DFT results

ZrSiO4 (I41/amd) by vdW-DF-cx → elastic constant C33 460 GPa, elastic constant C44 105 GPa, elastic constant C66 45.8 GPa [expt.: C33 = 490 GPa (zircon), C44 = 113.6 GPa (zircon, single crystal, set iii of three), C66 = 48.5 GPa (zircon, single crystal, nonmetamict)]
pyrochlore Y2Ti2O7 (No. 227) by PBE0 → formation energy -3.52 eV/atom [expt.: formation enthalpy = -3874 kJ/mol (298 K)]